| Compound | Symmetry | Functional | Bulk modulus K [GPa] |
|---|---|---|---|
| Hf₂MnRh | P4/mmm, No. 123 | DFT-r2SCAN | 186 |
| La₅Ga₂Si | I4/mcm, No. 140 | DFT-r2SCAN | 48 |
| Y₂Sc₃Si₄ | P2₁/c, No. 14 | DFT-r2SCAN | 93 |
| Rb4Tc6S13 | C2/c | DFT-r2SCAN | 28 |